First-principles data

* orthorhombic Ca<sub>2</sub>SnSb<sub>2</sub> (space group Immm): HSE06 hybrid DFT (remark: without LO-TO splitting) highest-frequency Γ mode without LO–TO splitting 190 cm-1
* TiGaSi (space group Cmcm): CHGNet 0.3.0 (machine-learned potential) mean atomic volume 15.3 Å^3/atom
* monoclinic W<sub>2</sub>MoS<sub>5</sub>Te (space group Cm): GFN1-xTB (tight binding) calculated lowest direct band-gap energy E<sub>dir</sub> 1.643 eV
* Pb3GeO6 (space group R-3): AM05 (remark: without LO-TO splitting) highest-frequency Γ mode without LO–TO splitting 604 cm-1
* KRhSe2 (space group R-3m): MN15 calculated E<sub>g</sub> 3.14 eV
* chalcopyrite BeSiN2 (space group I-42d): G0W0+BSE n(589 nm) with excitonic effects 2.153
* rhombohedral KY<sub>2</sub>BiO<sub>6</sub> (space group R3), P = 8 GPa: HSEsol calculated E<sub>g</sub> 3.26 eV
* BeCd3S2Se2 (space group R3m): HSE06 hybrid DFT calculated lowest direct band-gap energy E<sub>dir</sub> 0.908 eV
* orthorhombic ScGaAl (space group Pmma): HISS calculated E<sub>g</sub> 0.00 eV
* monoclinic Hf<sub>2</sub>Zr<sub>4</sub>BC<sub>3</sub> (space group C2): PET-OMAD-S (machine-learned potential) shear sound speed (polycrystalline) 3.341 km s⁻¹, θ<sub>D</sub>^el 441.9 K
* triclinic Sn<sub>5</sub>PbC<sub>4</sub>Ge<sub>2</sub> (space group P1): GGA-PBEsol incompressibility 89 GPa
* tetragonal MnGaGe (space group P4/nmm), biaxial ε<sub>∥</sub> = -2.4%, (100) plane: r2SCAN meta-GGA mean atomic volume 15.3 Å^3/atom